Computed values

At the DD-r2SCAN level, the V_O–Zr_Ga center in monoclinic Ga2O3 (mean bond lengths 2.00 Å to the 6 O neighbours of the Ga site and 1.87 Å to the 3 Ga neighbours of the O site, net magnetization 0 μB at charge +1 and 1 μB at charge 0) (remark: the pair isn't bound at some charges; such barriers missed their lab check, and real ones can be far lower) shows a ΔEb for electron capture, q = +1 (classical, from potential energy curves along the configuration coordinate) of 0.08 eV.
According to HSE06-D3(BJ)//r2SCAN+rVV10, the reaction O-AlMeCl* + H2 → O-AlHCl* + CH4 (co-reactant's ligand exchange; following O-H* + AlMe2Cl → O-AlMeCl* + CH4; the grafted Al is bonded to one O and one OH of the surface) on α-cristobalite SiO2(101) with 4.9 single silanols per nm² (1.63 nm² cell) has a vacuum-aligned lowest empty level of the slab after reaction and purge of any gaseous product of -1.64 eV.
According to B3LYP-D4/C-PCM, the earliest intermediate in the cleavage of the Si-N bond joining SiF3 to N(CH3)SiH3 (a SiCN cluster model) by aqueous HF with H3O⁺ (3 further explicit waters, etchant at 1 mol/L, its parts already together, associative path; at this point: adduct) has a Si–N distance to the leaving group of 1.761 Å.
At the G0W0@ωB97X-D3(BJ)//ωB97X-D3(BJ) level, gaseous MoF5(NHtBu) (name: (tert-butylamido)pentafluoromolybdenum) (remark: not checked against measurements) shows a negative of the energy of occupied level 19 relative to vacuum, counted from the highest, degenerate levels grouped of 17.3 eV, a negative of the energy of occupied level 20 relative to vacuum, counted from the highest, degenerate levels grouped of 18.0 eV, a negative of the energy of occupied level 21 relative to vacuum, counted from the highest, degenerate levels grouped of 19.6 eV, a negative of the energy of occupied level 22 relative to vacuum, counted from the highest, degenerate levels grouped of 23.2 eV, a negative of the energy of occupied level 23 relative to vacuum, counted from the highest, degenerate levels grouped of 25.2 eV and a negative of the energy of occupied level 24 relative to vacuum, counted from the highest, degenerate levels grouped of 28.6 eV.
At the r2SCAN on HSE06 geometries level, the Ti_Mg–F_O center in rock-salt MgO (charge +1, spin 1, about C4v symmetry, nucleus: O with 5 Mg at 2.05 to 2.11 Å and 1 Ti at 2.16 Å, 2.16 Å from the atom with the most spin) (remark: in a test radical the isotropic part was over 25% off the all-electron value) shows a ¹⁷O hyperfine coupling (Axx + Ayy + Azz)/3 of -2.42 MHz and a uniaxial hyperfine constant b of the oxygen-17 nucleus (A∥ = a + 2b) of 1.77 MHz.
According to HSE, Au on Ga's site in zinc-blende GaP in F-43m (charge -1, spin 1/2, about Cs symmetry, nucleus: Ga with 4 P at 2.32 to 2.37 Å, 5.95 Å from the atom with the most spin) has a spin-up minus spin-down electron count in the atom's Voronoi cell of 0.011 electrons, a s contribution to the site's PAW-sphere spin magnetisation of 0.003 electrons, a p-orbital spin population in the atom's PAW sphere of 0.009 electrons and an atomic d spin population ρd (PAW sphere) of 0.002 electrons.
According to RPBE//r2SCAN+rVV10, the etch step (*N)2(*NH)Si(NH2) + HF(g) → (*N)(*NH)SiF(NH2) + *NH (HF breaking the Si-N back bond (to *N), with a neighbouring group of the surface as the proton's relay) on Si3N4 (amorphous, surface NH2: 4.3 nm⁻², surface NH: 4.3 nm⁻²) (at the silicon atom originally bound to nitrogen at 1.71, 1.71, 1.81 and 1.85 Å, with the 1.85 Å bond being cleaved, 1.16 nm² slab model) (remark: not checked against measurements; one patch of a glass that a learned potential made; one site of one small amorphous model; the surface is metastable, as it has a lower form) has a reaction energy from separated reactants to product at the most favorable site found of -1.76 eV.
According to ωB97M-V//r2SCAN+rVV10, InMe3 adsorbed on GaN(10-10), with one OH on each top Ga and one H on each top N (coverage 1.01 per nm², intact) (remark: not checked against measurements; at best metastable, as a reacted form is lower in r2SCAN+rVV10) has an energy of adsorption, negative when adsorption is favorable of -1.04 eV.
According to HSE, a C atom (bonded to 3 Si at 1.83 Å; 2.1 Å from the defect's centre; 5.3 Å into the 4H-SiC from the interface) at a Si vacancy (charge -2; spin moment 2 μB; 5.3 Å into the 4H-SiC from the interface) in a stack of SiO2 on 4H-SiC(11-20) (remark: one small model of the interface) has a net charge on C from ground-state IAO population analysis of -0.87 e.
At the DD-RSH-CAM level, Pd_i in cubic ordered AlSb0.75As0.25 in No. 215 (atomically ordered alloy) (remark: a lower state may be missing; spin-orbit coupling matters here, and is left out; less sure for a partly filled d or f shell; this method missed its lab check) shows a charge-state transition level (+1/0) referenced to the VBM of 0.19 eV and a charge-state transition level (+1/0) under the CBM of 1.28 eV.
At the HSE level, polar orthorhombic (Pca21) Hf0.5Zr0.5O2 with Pr on 12.5% of the cation sites and compensating vacancies on 3.12% of the O sites (stress-free, one quasi-random Hf14Zr14Pr4O62 cell) (remark: not checked against measurements) shows a Hill-averaged bulk modulus of 187 GPa and a Hill-averaged shear modulus of 86 GPa.
At the r²SCAN level, an additional Pt atom in organosilicate glass (SiCOH) with a 25% fraction of CH2 bridging groups (q = 0, cell-to-cell mean) (remark: not checked against measurements; the glass is a bond-switching model; a lower path may be missing) shows a diffusion barrier for 10 Å of travel starting at the global-minimum site of 2.19 eV.
At the harmonic transition-state theory on optB88-vdW//rev-vdW-DF2 level, the surface reaction Ru(CH2CHCHCH2)(CO)3_ads → Ru(CO)3_ads + CH2CHCHCH2_ads on Ru(0001) with a H precoverage of 10.1 × 10¹⁴ atoms/cm² (1.59 nm² surface supercell) (remark: the same calculation in rev-vdW-DF2 missed its lab check on clean surfaces' barriers; the barrier may be too high, as the path starts above the reactants' lowest state; the search may have missed a lower arrangement of the layer; no saddle was found on the path; may be too fast, as any rise to the separated fragments isn't counted) shows a log10 of the unblocked reaction probability per gas-surface encounter at 300 °C (no blocking by the layer) of 0.0.
At the PW6B95-D3(BJ)//ωB97X-D3(BJ) level, Nb(CH3O)5 + HCl → Nb(CH3O)4Cl + CH3OH (gas-phase protonolysis) (remark: the same calculation in ωB97M-V missed its lab check on transition metals' reaction enthalpies) shows a heat of reaction ΔH at 298 K of -39.0 kJ/mol.
According to r²SCAN, B on Ga's site next to a vacancy of Ga in zinc-blende GaAs in F-43m (charge -1, Cs symmetry) has an average B–As bond length (4 bonds of the defect B, 64-site supercell, single k-point) of 2.169 Å and a total spin moment m_spin of 2 μB.
According to rev-vdW-DF2 on r2SCAN+rVV10 geometries, the reaction Si-O + NH3 → Si-NH2 + H-O of one molecule with one Si-O bond in Y2Si2O7 in the amorphous state (attack on Si bonded to 4 O, cleaving one typical 1.67 Å bond to O that bridges 2 Si at 123°) (remark: the same calculation in r2SCAN+rVV10 missed its lab check on reaction energies; a learned potential made the glass; other bonds change too; the search is unsure in glasses with a metal) has a product-state energy with the free molecule plus empty glass as the zero of energy (negative = more stable) of 1.24 eV.
According to r2SCAN+rVV10//rev-vdW-DF2, Mo/Mo3Si(110) (adatom, Si-terminated surface, preadsorbed O at 5.9 nm⁻²) (1.35 nm² surface supercell) (remark: the same calculation in rev-vdW-DF2 missed its lab check on clean surfaces; the layer rearranges into a higher form than its reference, and a lower one may exist) has a formation energy with solid elemental Mo as reference of 0.97 eV and an adsorption energy relative to that on the clean surface (positive = destabilized) of -0.29 eV.
At the PBEsol ΔSCF on r2SCAN+rVV10 geometries level, a C atom (in C2H6Al; bonded to 3 H and Al; C-Al 1.96 Å) of the adsorbed product of the step O-H* + AlMe3 → O-AlMe2* + CH4 on hydroxylated (-111) facet of m-HfO2 bearing 2.3 terminal and 2.3 bridging OH groups plus 2.3 adsorbed H2O per nm² (at a coverage of 0.76/nm²) (remark: not checked against measurements; the product may have lower forms) shows a C 1s photoelectron binding-energy shift ΔEb, taking C bonded to 3 H and Al in gaseous (CH3)3Al as zero of -1.42 eV.
According to binary-encounter-Bethe (BEB) theory on G0W0 levels//ωB97X-D3(BJ), gaseous NbF5(NH3) (name: amminepentafluoroniobium) (remark: not checked against measurements) has a Maxwellian electron-impact ionization rate coefficient at Te = 2 eV of 4.2e-17 m³/s, a Maxwellian electron-impact ionization rate coefficient at Te = 3 eV of 6.8e-16 m³/s, a Maxwellian electron-impact ionization rate coefficient at Te = 5 eV of 7.4e-15 m³/s and a Maxwellian electron-impact ionization rate coefficient at Te = 10 eV of 5.7e-14 m³/s.
According to ωB97M-V/C-PCM//B3LYP-D4, the aqueous oxidation of the Si-Si bond of SiF2-Si on an edge of a ten-atom cage cut from silicon and capped with H, as on a (100) face (a cluster model of silicon) by ClO⁻ (3 further explicit waters, etchant at 1 mol/L, an alternative to the lowest path found, multistep oxidation) (remark: this method missed its lab check; rough, as a constrained structure stands in for a saddle; only the oxidant's O transfer was searched, and its Cl transfer may be much faster) has a Δ‡G at 25 °C (greatest increase from the reactants or any preceding local minimum) of 41.2 kJ/mol.
According to r²SCAN, Fe diffusion via vacancies in hexagonal Ti2AlC in No. 194 (Al-site substitutional–vacancy pair, vacancy also on the Al site) (remark: this method missed its lab check; diffusion in real samples may be far faster) has an equilibrium-vacancy diffusion activation energy with μ_Al set to bulk Al of 3.78 eV.
At the rev-vdW-DF2 level, NbF5 on Si-terminated NbSi2(10-12) with 3.3 preadsorbed N(CH3)2 per nm² (1.53 nm² surface supercell) (remark: the surface itself rearranges; an adsorbed state may be short-lived; the search may have missed a lower arrangement of the layer) shows a nearest-neighbour Nb_ads–Si_surf distance of 2.69 Å, a shortest Nb_ads–Nb_surf distance of 2.94 Å, a nearest-neighbour F_ads–Si_surf distance of 1.75 Å, a nearest-neighbour F_ads–Nb_surf distance of 2.28 Å and a longest Nb–F bond in the adsorbed species of 2.31 Å.
At the r2SCAN with HSE06 band edges level, Ce_Nb in ζ-Nb2O5 (remark: not checked against measurements) shows a ZPL of the conduction-band-to-defect transition (initial charge state 0) of 3.10 eV, a relaxation energy for electron capture in charge state 0 of 1.07 eV, an average phonon energy for electron capture in charge state 0 of 55 meV, a lower bound on the Huang–Rhys factor S for electron capture in charge state 0 of 19.4, a classical activation energy for non-radiative electron capture by a centre of charge 0 of 0.97 eV and a free-to-bound emission linewidth at 300 K (electron capture in charge state 0) of 0.64 eV.
At the transition-state theory on HSE06//r2SCAN+rVV10 with r2SCAN+rVV10's prefactor level, a single Al adatom on monolayer WS2 (remark: the same calculation in r2SCAN+rVV10 missed its lab check on barriers; the program warned about an electronic state) shows a site-to-site jump frequency per path along the easiest direction at 25 °C of 2.7e+10 s⁻¹ and a site-to-site jump frequency per path along the easiest direction at 100 °C of 7.2e+10 s⁻¹.
According to optB88-vdW//rev-vdW-DF2, the reaction H2* → 2 H* on Mo(110) precovered with 6.2 I per nm² (1.12 nm² cell) (remark: not checked against measurements) has a ΔE_rxn (species adsorbed separately) of -0.98 eV.
According to HSE, the Be_Al–B_Al center in wurtzite AlN in No. 186 (charge 0, spin 1/2, about C1 symmetry, nucleus: B with 4 N at 1.60 to 1.67 Å, part of the defect, 1.6 Å from the atom with the most spin) has a CQ(¹¹B) of 0.31 MHz, a ηQ of 0.50, a spin-up minus spin-down electron count in the atom's Voronoi cell of -0.012 electrons, a s contribution to the site's PAW-sphere spin magnetisation of -0.005 electrons and a p-orbital spin population in the atom's PAW sphere of -0.015 electrons.
At the ωB97M-V//r2SCAN+rVV10 level, the reaction Al(CF3COO)* + 2 F* → AlF2(CF3COO)(g) at the added Al atom (originally bonded to 5 F) on α-AlF3(01-12) with one added AlF3 unit (1.92 nm² cell) (remark: not checked against measurements; a state may be metastable) shows a desorption energy of the volatile etch product of 3.34 eV.
At the PBEsol ΔSCF on r2SCAN+rVV10 geometries level, a surface Ti atom (bonded to 5 O and Cl; 2.7 Å below the adsorbate-free surface's top heavy atom) beside reacted F2 (split into 2 × F (on Ti)) on chlorinated rutile TiO2(110), with 2.6 terminal Cl and 2.6 bridging Cl per nm² (at a coverage of 0.87/nm²) (remark: its lab check passed, but had no case like this; the substrate's Ti line converged slowly; other products may be lower; less sure, as electrons probably drifted into a level that the hole pulls down; less sure for a transition metal in a compound) shows a Ti 2p3/2 BE shift from the substrate signal of -0.19 eV.
According to PBEsol ΔSCF on r2SCAN geometries, the Ge_Al–Cl_O center in sapphire (Al2O3) (charge -2, atom: Al with 4 O at 1.84 to 2.37 Å, 2.5 Å from the defect) (remark: such values missed their lab check, which had only other elements; less sure, as charge may have moved towards the hole) has an Al 2p binding energy shift with respect to the pristine bulk of -1.58 eV.
According to harmonic transition-state theory on RPBE//rev-vdW-DF2, the reaction Rh(C2H4)2(acac)* → Rh(C2H4)2* + acac* on Rh(111) precovered with 15.9 Zn per nm² (1.57 nm² cell, acac: acetylacetonate) (remark: DFT didn't follow the whole path; may be too fast, as any rise to the separated fragments isn't counted; the reactant is unbound in this method, so this means little) has a lg(k_fwd/s⁻¹) at 200 °C of -6.5, a lg(k_fwd/s⁻¹) at 300 °C of -3.2 and a lg(k_fwd/s⁻¹) at 400 °C of -1.0.
According to RPBE, C diffusion along the Σ17 (410)[001] symmetric tilt grain boundary in fcc Cu (remark: the same calculation in r2SCAN missed its lab check) has an energy penalty for substitutional occupancy by C relative to its most stable state there of 0.78 eV and a ΔE(C_i) relative to the most stable C state there of 0.00 eV.
At the RPBE on rescaled r2SCAN geometries level, Ar trapped at a vacancy of Pt in cubic PtAl2 in No. 225 (nearest neighbors of Ar: 8 Al) (remark: not checked against measurements; the lowest interstitial has a host atom off its site, which may take a high barrier to reach; in the undisturbed crystal it would dissolve less, bind to vacancies much more strongly and perhaps move faster) shows an interstitial Ar–vacancy binding energy without zero-point correction (positive = attractive) of 1.98 eV and an Ar–vacancy binding energy (relative to interstitial Ar, positive for attraction, with r2SCAN ZPE correction) of 1.98 eV.